Task: estimate the HSE06+D3(BJ) result for As replacing Se (As_{Se}) (3-fold site) in BiSb5Se2Te7 in P3m1 (1-in-6 replacement) (remark: doubtful: it includes the strain energy of another functional's geometry).
Answer: ΔE_sub 0.8 eV

Task: estimate the HSE06 result for Ti replacing In (Ti_{In}) in ordered In0.25Al0.75P in R3m (1-in-4 replacement) (remark: doubtful: it includes the strain energy of another functional's geometry).
Answer: ΔE_sub -0.2 eV

Q: What does LDA give for Hg replacing In (Hg_{In}) in NbInO4 in P2/c (1-in-4 replacement) (remark: doubtful: it includes the strain energy of another functional's geometry)?
A: The ΔE_sub is 4.1 eV.

Q: What does r²SCAN give for In substituting for Zn (site 1 of 4) in BeZn7Te8 in Amm2 (1 in 14)?
A: The ΔE_sub is 1.5 eV.